DFT results

orthorhombic BaNi5As2 in Immm was studied in DFT-r2SCAN, where its states at the Fermi level per eV per atom of its element (Ba 5d) equals 0.36, its states at the Fermi level per eV per atom of its element (Ni 3d) equals 0.82, its states at the Fermi level per eV per atom of its element (As 4s) equals 0.024 and its states at the Fermi level per eV per atom of its element (As 4p) equals 0.43.

orthorhombic CsNiUTe3 in Cmcm was studied in r²SCAN+rVV10, where its states at the Fermi level per eV per atom of its element (Ni 3d) equals 0.56, its states at the Fermi level per eV per atom of its element (U 6d) equals 0.11, its states at the Fermi level per eV per atom of its element (U 5f) equals 0.66, its states at the Fermi level per eV per atom of its element (Te 5s) equals 0.002 and its states at the Fermi level per eV per atom of its element (Te 5p) equals 0.098.